Calculated properties

compound	symmetry	theory	E(VB) − E(VB−1) [eV]
Sr2PbCl6	P42/mnm	r2SCAN+rVV10	0.00
K2BO2(OH)	Pnma, No. 62	r2SCAN	0.00
CoSbS	P213, No. 198	r2SCAN	0.24
CH3Cl3Sn	Pnma, No. 62	r2SCAN+rVV10	0.00
K3TaTe3S	R3m, No. 160	r2SCAN+rVV10	0.40
calcium bismuth oxide CaBi2O5	P21/c, No. 14	r2SCAN	0.00
Li2MgGeCl6	R3, No. 146	r2SCAN	0.99
ZnN2F2	P-3m1, No. 164	r2SCAN+rVV10	0.00
PdH2Br6	C2/c, No. 15	r2SCAN+rVV10	0.00
Cs3NbTeS3	R3m, No. 160	r2SCAN+rVV10	0.00
Ba3PbCl4F4	P4mm, No. 99	r2SCAN	0.23
C15H17N3O3	P-1, No. 2	r2SCAN+rVV10	0.07
tungsten oxide WO3	R-3c, No. 167	r2SCAN	0.00
AgICl2	C2/m	r2SCAN+rVV10	0.36
CdZnSeS	P3m1, No. 156	r2SCAN	0.00
Sr2Ca2Bi2Se	I4/mmm	r2SCAN+rVV10	0.11
NaThON	R-3m, No. 166	r2SCAN	1.32
C2H4O	P21/c, No. 14	r2SCAN+rVV10	0.00
Ba3BiO3Cl3	Pnma, No. 62	r2SCAN+rVV10	0.00
francium lithium sulfide FrLi3S2	C2/m, No. 12	r2SCAN	0.06
Ca2ZnAsP	Cmc21, No. 36	r2SCAN	0.03
C18H22Br4Hg2S2	P-1, No. 2	r2SCAN+rVV10	0.02
C16H10N2OS	P-1	r2SCAN+rVV10	0.07
cesium terbium erbium selenide Cs3TbEr2Se6	C2/m, No. 12	r2SCAN+rVV10	0.00
ameghinite (NaB3O3(OH)4)	-	r2SCAN	0.00
La(OH)2F	P21/m, No. 11	r2SCAN	0.10
ilmenite-type ZnSnO3	-	r2SCAN	0.00
SeIBr	Cm, No. 8	r2SCAN+rVV10	0.56
Pb4LaSb3O13	R3m, No. 160	r2SCAN	0.03
Tl3PmSb2S6	C2/m	r2SCAN+rVV10	0.01
LiCu3O2	Ibam	r2SCAN	0.08
Na2Nb4O7(SeO3)4	P-1, No. 2	r2SCAN	0.03